Q: What does RPBE + Boltzmann transport with electron-phonon scattering give for titanium nitride (TiN) (remark: the same calculation in r2SCAN missed its lab check)?
A: The phonon-limited resistivity at 295 K is 18.0 μΩ cm and the electron mean free path at 295 K, as ρλ over the phonon-limited resistivity is 3.40 nm.

Task: estimate the transition-state theory on optB88-vdW//r2SCAN+rVV10 result for the reaction O-H* + MoO2Cl2 → O-MoO2Cl* + HCl at a full inhibitor layer of HCOOH (bound by HCOOH + OH* → CHO2* + H2O; 4.5 per nm²), less one molecule per cell, on amorphous Al₂O₃ with 7.2 OH per 100 Å² of surface (lateral cell area 1.11 nm², under 10 Pa of gas) (remark: not checked against measurements; one patch of a glass that a learned potential made; the slab has a lower form; with estimated vibrations).
Answer: Arrhenius activation energy of desorption of the gaseous product (400 °C) 0.39 eV and log10 of the rate constant of desorption of the gaseous product in s⁻¹ (400 °C) 12.1

Task: estimate the DLPNO-CCSD(T)/CBS//B3LYP-D4 plus ωB97M-V/SMD solvation result for the aqueous cleavage of the Si-Sn bond of SiF3-SnH3 (a cluster model of SiGeSn) by F⁻ (3 further explicit waters, etchant at 1 mol/L, associative path) (remark: this method missed its lab check; no saddle was found, so a constrained structure stands in for it).
Answer: Gibbs energy of the first transition state relative to the separated reactants (Si-F forms, 25 °C) 30.9 kJ/mol

Q: What does HSE06 on r2SCAN geometries give for an O atom (bonded to 3 Ga and 1 Zn; 3.50 Å from the defect) at an O vacancy (charge 0; the missing O was bonded to 1 In and 2 Ga; nearest metals Ga at 1.5 Å, Ga at 1.5 Å, In at 2.3 Å, Ga at 2.7 Å and Ga at 3.5 Å) in amorphous In-Ga-Zn oxide (In:Ga:Zn = 2:3:1) (remark: such values missed their lab check; a learned potential made the glass)?
A: The quadrupole coupling C_Q of ¹⁷O is 2.66 MHz.

Task: estimate the transition-state theory on optB88-vdW//r2SCAN+rVV10 result for HfCl4 adsorbed on a full inhibitor layer of benzotriazole (bound by benzotriazole + NH2* → C6H4N3* + NH3; 3.4 per nm²) on a-Si₃N₄ surface bearing 4.3 NH₂ groups and 4.3 NH groups per nm² (1.16 nm² of surface per supercell) (remark: not checked against measurements; one patch of a glass that a learned potential made; the slab has a lower form; with estimated vibrations).
Answer: Arrhenius activation energy of molecular desorption (250 °C) 0.65 eV, log10 of the rate constant of molecular desorption in s⁻¹ (150 °C) 8.8, log10 of the rate constant of molecular desorption in s⁻¹ (250 °C) 10.3 and log10 of the rate constant of molecular desorption in s⁻¹ (350 °C) 11.2

Q: What does RPBE//r2SCAN+rVV10 give for the reaction AlMe3 → C3H8Al* + H* (by C-H scission; AlMe3 = trimethylaluminium) on W (110), bare (1.13 nm² of surface per supercell) (remark: r2SCAN+rVV10 missed its lab check on barriers; a lower path may exist)?
A: The activation barrier (from the adsorbed state) is 0.50 eV and the transition-state energy (relative to the separated reactants) is -0.04 eV.

Task: estimate the HSE06 ΔSCF on r2SCAN+rVV10 geometries result for a C atom (bonded to 3 H and N; one of 10 alike) of intact adsorbed Ta(NMe2)5 on clean amorphous InGaZnO₄ surface (θ = 0.86 nm⁻²) (remark: not checked against measurements; one small patch, and a learned potential made the glass; partly dissociated, with a bond stretched by over 18%; at best metastable, as a reacted form is lower; a bond of the surface opens).
Answer: core-level C 1s binding-energy shift (relative to C bonded to 3 H and N in gaseous Ta(NMe2)5) 0.62 eV

Task: estimate the DD-PBE0 on HSE06 geometries result for substitutional N on the O site adjacent to a missing O atom in monoclinic gallium oxide (charge +2, spin 1/2, on the O site with 4 Ga at a mean 2.01 Å and the O site with 3 Ga at a mean 1.87 Å, about C1 symmetry, nucleus: Ga with 3 O at 1.83 to 1.87 Å and 1 N at 1.90 Å, 1.9 Å from the atom with the most spin).
Answer: quadrupole coupling eQVzz/h of ⁶⁹Ga 13.0 MHz and net spin on the atom (in its Voronoi cell) -0.001 electrons